Computed values

Sr8V6O19 [C2]
functional: r²SCAN+U
3d-projected electron count per V site in the occupied bands: 3.1
barycentre of the filled part of the V 3d band referenced to the valence band edge E_v: -4.07 eV
2p-projected electron count per O site in the occupied bands: 5.1
barycentre of the filled part of the O 2p band referenced to the valence band edge E_v: -4.43 eV

Zr3TaN2 [Cmcm]
functional: DFT-r2SCAN
CIE L*: 74
redness (a*): -3
b* value: -2
colour coordinate C* (CIELAB): 3

In4Ga2Bi3 [P-1]
functional: r²SCAN+rVV10
6s-projected electron count per Bi site in the occupied bands: 1.8
centre of gravity of the occupied Bi 6s states with respect to the Fermi energy: -10.65 eV
6p-projected electron count per Bi site in the occupied bands: 3.0
centre of gravity of the occupied Bi 6p states with respect to the Fermi energy: -2.93 eV

K5NpO6 [C2/m]
functional: DFT-r2SCAN
neptunium electric field gradient (V_zz): -7.12 ×10²¹ V/m²
η of the EFG at Np: 0.88

C5H4Br2CuN [P2_1/c]
functional: r²SCAN+rVV10
second-order elastic constant C46: 1.2 GPa

Ba2PtIn [Amm2]
functional: DFT-r2SCAN
CIE L*: 74
redness (a*): 1
b* value: 7
colour coordinate C* (CIELAB): 7

SrV7O12 [C2/m]
functional: r²SCAN+U
mean Bader basin volume V_Bader of Sr: 14.4 Å^3
mean Bader basin volume V_Bader of V: 8.0 Å^3
mean Bader basin volume V_Bader of O: 11.5 Å^3

MgAg6Ga [P4/mmm]
functional: DFT-r2SCAN
electronic density of states at the Fermi level N(E_F): 0.26 per eV per atom

CuAu5Si [P4/mmm]
functional: DFT-r2SCAN
N(E_F) with SOC: 0.34 per eV per atom

Ag3GaAl [Cmcm]
functional: DFT-r2SCAN
shortest Ag–Al bond length: 2.63 angstrom
shortest Ga–Al bond length: 2.64 angstrom

La6SiAs2Se3 [C2/m]
functional: r²SCAN+rVV10
reflectivity at 450 nm: 30 %
reflectivity at 550 nm: 27 %
reflectivity at 633 nm: 23 %
reflectivity at 650 nm: 24 %

ScPdCuIn [F-43m]
functional: DFT-r2SCAN
incompressibility: 119 GPa